Calculated properties

rhombohedral ordered Sn₀.₅Ge₀.₅S (space group R3̄m, #166)
functional: SevenNet-l3i5 (machine-learned potential)
shear modulus (Hill average): 28.23 GPa
Young's modulus (Hill average): 73.04 GPa
elastic constant C11: 93.61 GPa
elastic constant C12: 34.78 GPa
elastic constant C13: 47.84 GPa
elastic constant C33: 82.66 GPa

monoclinic GaAlP₂S₈ (space group C2, #5)
functional: MACE-MPA-0+D3(BJ) (machine-learned potential)
formation energy: -0.55 eV/atom

tetragonal RuHfSr₂O₆ (space group I4/m, #87), under biaxial strain of +2% in the (001) plane
functional: DFT-PBEsol
lattice constant a: 5.735 Å
lattice constant c: 7.974 Å
density: 6.974 g/cm³
mean distance to the nearest neighbour: 2.123 Å
shortest distance from Hf to its first shell of neighbours: 2.035 Å
longest distance from Hf to its first shell of neighbours: 2.087 Å

monoclinic Ti₅NbC₂N₂ (space group C2, #5), under biaxial strain of +2% in the (001) plane
functional: DFT-r2SCAN
density of states within about 0.2 eV of the Fermi level: 0.598 states/eV per atom
energy relative to the unstrained cell: 13.18 meV/atom
mean in-plane stress, positive in tension: 8.904 GPa

In5GaAl2N8 (space group Cm), -3.6% biaxial strain in the (001) plane, other dimensions held
functional: GFN1-xTB (tight binding)
energy relative to the unstrained cell: 26.04 meV/atom
mean in-plane stress, positive in tension: -8.154 GPa

tetragonal Ni₇Co₂Fe₃ (space group P4̄m2, #115), under biaxial strain of -1.2% in the (001) plane
functional: DFT-PBEsol
lattice constant a: 3.459 Å
lattice constant c: 10.50 Å
density: 9.200 g/cm³
mean distance to the nearest neighbour: 2.446 Å
shortest distance from Co to its first shell of neighbours: 2.446 Å
longest distance from Co to its first shell of neighbours: 2.459 Å

tetragonal Al₅Cu₂NiCo₂ (space group P4mm, #99), +1.5% biaxial (001) strain at constant perpendicular cell length
functional: DFT-PBEsol
mean distance to the nearest neighbour: 2.499 Å
shortest distance from Cu to its first shell of neighbours: 2.578 Å
longest distance from Cu to its first shell of neighbours: 3.009 Å

monoclinic GeSi₂O₆ (space group C2, #5)
functional: rigid-ion Morse (force field)
volume: 13.7 Å³/atom